- Ca2PtAl3 (space group No. 194): r²SCAN shear elastic modulus 57.7 GPa, Young's modulus (Y) 140 GPa, ν 0.21, mass density 5.00 g/cm^3, hydrostatic bulk modulus 81.2 GPa, A_U 0.04
- YIrInGa4 (space group No. 123): r²SCAN shear elastic modulus 49.7 GPa, Young's modulus (Y) 128 GPa, ν 0.28, mass density 8.43 g/cm^3, hydrostatic bulk modulus 98.8 GPa, A_U 0.18
- WMoSe4 (space group No. 187): r2SCAN+rVV10 shear elastic modulus 36.4 GPa, Young's modulus (Y) 88.1 GPa, ν 0.21, mass density 7.98 g/cm^3, hydrostatic bulk modulus 38.7 GPa, A_U 4.3
- SrYNi2Ge4 (space group No. 38): r²SCAN shear elastic modulus 48.9 GPa, Young's modulus (Y) 125 GPa, ν 0.27, mass density 6.53 g/cm^3, hydrostatic bulk modulus 91.1 GPa, A_U 0.22
- Sc5Sn3S (space group No. 193): r²SCAN shear elastic modulus 60.8 GPa, Young's modulus (Y) 147 GPa, ν 0.21, mass density 5.21 g/cm^3, hydrostatic bulk modulus 82.1 GPa, A_U 0.08
- Rb2SiH2F4 (space group No. 12): r²SCAN shear elastic modulus 12.3 GPa, Young's modulus (Y) 31.8 GPa, ν 0.29, mass density 3.45 g/cm^3, hydrostatic bulk modulus 23.3 GPa, A_U 2.7
- Y5Bi3S (space group No. 193): r2SCAN+rVV10 shear elastic modulus 43.8 GPa, Young's modulus (Y) 109 GPa, ν 0.25, mass density 7.76 g/cm^3, hydrostatic bulk modulus 71.6 GPa, A_U 0.08
- Ni3Te2Se4 (space group No. 12): r²SCAN shear elastic modulus 41.4 GPa, Young's modulus (Y) 104 GPa, ν 0.26, mass density 7.03 g/cm^3, hydrostatic bulk modulus 72.7 GPa, A_U 0.28
- SrV2O6 (space group No. 15): r²SCAN shear elastic modulus 10.9 GPa, Young's modulus (Y) 29.1 GPa, ν 0.33, mass density 2.98 g/cm^3, hydrostatic bulk modulus 28.0 GPa, A_U 11
- AgTiO(PO4) (space group No. 15): r²SCAN shear elastic modulus 36.7 GPa, Young's modulus (Y) 100 GPa, ν 0.36, mass density 4.74 g/cm^3, hydrostatic bulk modulus 114 GPa, A_U 9.5
- Zr2Pt2AlSb (space group I-42d): r²SCAN shear elastic modulus 67.3 GPa, Young's modulus (Y) 175 GPa, ν 0.30, mass density 9.58 g/cm^3, hydrostatic bulk modulus 144 GPa, A_U 0.07
- La6UO12 (space group No. 148): r²SCAN shear elastic modulus 53.1 GPa, Young's modulus (Y) 140 GPa, ν 0.32, mass density 6.62 g/cm^3, hydrostatic bulk modulus 127 GPa, A_U 0.10
- CH3CsN2O (space group No. 19): r2SCAN+rVV10 shear elastic modulus 8.5 GPa, Young's modulus (Y) 22.9 GPa, ν 0.34, mass density 3.16 g/cm^3, hydrostatic bulk modulus 23.0 GPa, A_U 1.2
- Cu3NbSe3S (space group No. 160): r²SCAN shear elastic modulus 25.8 GPa, Young's modulus (Y) 63.6 GPa, ν 0.23, mass density 5.17 g/cm^3, hydrostatic bulk modulus 39.8 GPa, A_U 0.35
- Ca2Cu4SnAs3 (space group No. 115): r²SCAN shear elastic modulus 32.6 GPa, Young's modulus (Y) 86.4 GPa, ν 0.33, mass density 6.13 g/cm^3, hydrostatic bulk modulus 83.2 GPa, A_U 0.19
- Rh3Zn2In (space group No. 123): r²SCAN shear elastic modulus 83.4 GPa, Young's modulus (Y) 218 GPa, ν 0.31, mass density 10.7 g/cm^3, hydrostatic bulk modulus 188 GPa, A_U 0.37
- CuZnTe2 (space group No. 160): r2SCAN+rVV10 shear elastic modulus 16.8 GPa, Young's modulus (Y) 45.9 GPa, ν 0.37, mass density 6.09 g/cm^3, hydrostatic bulk modulus 57.7 GPa, A_U 1.1
- Y2Rh2O7 (space group No. 227): r²SCAN shear elastic modulus 93.6 GPa, Young's modulus (Y) 244 GPa, ν 0.31, mass density 6.36 g/cm^3, hydrostatic bulk modulus 209 GPa, A_U 0.00
- Cu3Ag (space group C2/m): r²SCAN shear elastic modulus 40.8 GPa, Young's modulus (Y) 112 GPa, ν 0.37, mass density 9.57 g/cm^3, hydrostatic bulk modulus 142 GPa, A_U 2.2
- La2Se2S (space group Cmc21): r2SCAN+rVV10 shear elastic modulus 25.9 GPa, Young's modulus (Y) 68.1 GPa, ν 0.31, mass density 5.57 g/cm^3, hydrostatic bulk modulus 60.3 GPa, A_U 0.34
- Ir2TaAl (space group No. 139): r²SCAN shear elastic modulus 110 GPa, Young's modulus (Y) 290 GPa, ν 0.32, mass density 16.4 g/cm^3, hydrostatic bulk modulus 275 GPa, A_U 0.93
- CaAsS3 (space group No. 14): r²SCAN shear elastic modulus 16.6 GPa, Young's modulus (Y) 42.6 GPa, ν 0.29, mass density 2.98 g/cm^3, hydrostatic bulk modulus 32.8 GPa, A_U 0.55
- Zr2Si2SeS (space group No. 99): r²SCAN shear elastic modulus 75.7 GPa, Young's modulus (Y) 185 GPa, ν 0.22, mass density 5.40 g/cm^3, hydrostatic bulk modulus 102 GPa, A_U 1.5
- Rh4Zn2InSn (space group No. 123): r²SCAN shear elastic modulus 80.8 GPa, Young's modulus (Y) 212 GPa, ν 0.31, mass density 10.8 g/cm^3, hydrostatic bulk modulus 187 GPa, A_U 0.15